When Ti replacing Si at the coherent twin interface with (111) twin plane in Si [Fd3̄m] (q = 0) is calculated with HSE06 on r2SCAN geometries (VASP) (remark: not checked against measurements), the E_seg at the site nearest the fault plane, negative for binding is -0.027 eV and the segregation energy at the lowest-energy site near the fault (negative = bound) is -0.035 eV.